First-principles data

When the reaction AlH(EtCp)* → Al(EtCp)* + H* on Al/Co-terminated CoAl(110) is calculated with rev-vdW-DF2, the d(Al–H) at the transition state for the bond being cleaved is 2.34 Å, the abs(ν_imag) at the TS, rigid slab is 303 cm-1, the net adsorbate charge at the transition state from Bader analysis is -0.36 e and the ΔE_ZPE‡ for the forward reaction is -0.03 eV.
When an extra Bi atom in amorphous Ta36Si14N50 (relaxed from the largest voids, mean over sites) is calculated with r²SCAN (remark: not checked against measurements; a learned potential made the glass; the glass settled further at some sites), the insertion energy relative to bulk Bi is 2.43 eV.
We ran rev-vdW-DF2 on molybdenum cluster (n = 6) on a monolayer WSe₂ support (most favorable adsorption geometry found, cluster unreacted with the surface) (remark: the same calculation in r2SCAN+rVV10 missed its lab check; rests on an intact structure that is metastable against reacting with the surface) and found that its energy required to break up into separate 4- and 2-atom clusters on the surface is 4.77 eV.
We ran LDA on r2SCAN+rVV10 geometries on the 180° DW on (21-30) in wurtzite-type Al₀.₉₁₇Ga₀.₀₈₃N (IDB* wall with one kink per 2.5 unit cells, moving by kink propagation, one random alloy configuration with 216 sites) (remark: not checked against measurements) and found that its domain wall energy is 319 mJ/m².
When Sn migration by the interstitial mechanism in wurtzite AlN (space group P63mc) (path: the lowest for long-range travel within one plane, charge 0) is calculated with HSE06 (remark: depends on the cell's size; not checked against measurements), the migration energy ΔE_m is 1.38 eV.
We ran ωB97X-D3(BJ) on the gas-phase transition state leading from CH₃CH₂SH + Si(CH₃)(OSiH₃)₃ to CH₄ + Si(OSiH₃)₃(SCH₂CH₃) (singlet path; second reactant: a molecular model of a methyl; surface modeled: a low-k organosilicate) and found that its unsigned imaginary frequency ν_i is 1111 cm-1, its r(H–Si) for the extra bond linking the two reactants is 1.78 Å, its Mayer bond order for the additional inter-reactant H-Si bond is 0.19 and its Hirshfeld fragment charge (first reactant) is 0.00 e.
We ran RPBE ΔSCF on r2SCAN+rVV10 geometries on a C atom (bonded to H and 2 N, and to 2 Mo of the surface) of intact adsorbed 1,2,4-triazole on adsorbate-free Mo (110) facet (adsorbed at an areal density of 0.89/nm²) (remark: not checked against measurements) and found that its core-level C 1s binding-energy shift (relative to C bonded to H and 2 N in gaseous triazole, 1.32 and 1.34 Å from its heavy neighbours, after adding the adsorbate-free surface's work function) is -2.32 eV.
We ran LAK + Boltzmann transport on fcc Rh(100) capped with a thin melt-quenched TaN layer (layer with 43 atoms nm⁻², mean of 2 structures, cell cross-section 116 Å²) (remark: the same calculation in r2SCAN missed its lab check; a learned potential made the layer) and found that its drift-momentum loss fraction 1 − p on electron scattering (specular = 0) is 0.775 and its surface-scattering contribution to the resistivity–thickness product per surface, thick-film limit is 5.11 μΩ cm nm.
When a Zn atom (bonded to 5 O; to 4 O without the defect; 3.54 Å from the defect) at an O vacancy (charge +2; the missing O was bonded to 3 In and 1 Ga; nearest metals Ga at 2.1 Å, In at 2.4 Å, In at 2.4 Å, In at 2.6 Å and In at 3.1 Å) in a-InGaZnO₄ (low density, 5.53 g/cc) is calculated with HSE06 on r2SCAN geometries (remark: such values missed their lab check; a learned potential made the glass), the ⁶⁷Zn quadrupole coupling constant (C_Q) is -27.3 MHz.
When P on O's site in beta-Ga2O3 (space group C2/m) (charge +1, on the O site with 3 Ga at 1.84 to 1.94 Å) is calculated with r²SCAN, the O Bader charge (one atom, 1.7 Å from the defect center) is -1.39 e, the mean Bader charge on the 2 Ga atoms in the lower-valued of 2 groups at 2.2 Å from the defect centre is 1.67 e, the Bader charge on a single Ga atom at 2.2 Å from the defect centre, the higher of 2 distinct values there is 1.76 e, the O Bader charge (one atom, 2.7 Å from the defect center) is -1.30 e, the O Bader charge (one atom, 2.8 Å from the defect center) is -1.30 e and the O Bader charge averaged over 2 atoms located 3.0 Å from the center of the defect is -1.30 e.
We ran r2SCAN+rVV10 on SnCl₄ adsorbate on a substrate-free MoS₂ monolayer (0.72 intact molecules per nm²) (remark: not checked against measurements) and found that its adsorbate binding energy E_b (more negative = stronger binding) is -0.42 eV.
When La on As's site in monoclinic As2Se3 (space group P21/c) (on the 4e site with 3 Se neighbours at a mean 2.42 Å) is calculated with r2SCAN+rVV10 with HSE06 band edges (remark: less sure for a partly filled d or f shell), the charge-state transition level (0/2+) referenced to the VBM is 0.36 eV and the charge-state transition level (0/2+) under the CBM is 1.64 eV.
We ran r²SCAN on regular network Hf-O bond near the interface of a-SiO₂ with an a-HfO₂ overlayer (2.1 Å into the amorphous HfO2 from interface 1, total charge 0, reaction: among the atoms of Hf-O + H2O, a step that breaks Hf-O, Hf-O, Hf-O and O-H and forms Hf-O, Hf-O, Hf-O, Hf-O, Hf-O and O-H) (remark: one path at one site in one model; a more direct path may be much lower; not checked against measurements) and found that its E_TS − E(site⁰) − E(H₂O, gas) is 1.83 eV.
When the reaction CoCp2 → Co(C5H5)* + C5H5* (CoCp2 = bis(cyclopentadienyl)cobalt) at a full inhibitor layer of acetylacetone (enol) (bound by Hacac → C5H7O2* + ½ H2; 2.7 per nm²) on bare (0001) face of cobalt (cell footprint 1.47 nm²) is calculated with rev-vdW-DF2//r2SCAN+rVV10 (remark: not checked against measurements; a structure isn't fully relaxed; a surface atom is drawn up, over an unknown barrier; from a constrained structure, not a true saddle; the inhibitors move aside, over an unknown barrier), the TS energy relative to separated reactants is 4.47 eV, the E_a from the adsorbed state is 5.06 eV and the TS energy on the inhibited surface relative to that on the uninhibited surface, each at its best site is 5.34 eV.
When an S atom (in C2H5S; bonded to C, and to 2 Hf of the surface) of the adsorbed product of the step OH* + EtSH → SEt* + H2O on hydroxylated monoclinic HfO₂(-111) surface (2.3 terminal OH/nm², 2.3 bridging OH/nm²) (adsorbed at an areal density of 0.76/nm²) is calculated with PBEsol ΔSCF on r2SCAN+rVV10 geometries (remark: its lab check passed, but had no case like this; the product may have lower forms), the S 2p3/2 binding energy (referenced to the vacuum level of the adsorbate-free surface, calibrated to one measured line) is 166.67 eV.
When the reaction O-H* + GeCl4 → O-GeCl3* + HCl on non-crystalline SiO₂ with 4.1 surface OH groups per square nanometer (1.45 nm² slab cell, gas phase at 10 Pa) is calculated with transition-state theory on HSE06-D3(BJ)//r2SCAN+rVV10 (remark: r2SCAN+rVV10 missed its lab check on sticking probabilities; a higher saddle may lie on the way; one patch of a glass that a learned potential made; the slab has a lower form), the log10(k_rev/s⁻¹) at 250 °C is 5.4 and the decadic logarithm of the reaction probability per incident molecule at 250 °C is -8.4.